Calculated properties

QSGW with the vertex run on Ag2BeSnTe4 in I-42m finished: band gap by QSGW with the vertex = 0.51 eV, least direct gap by QSGW with the vertex = 0.51 eV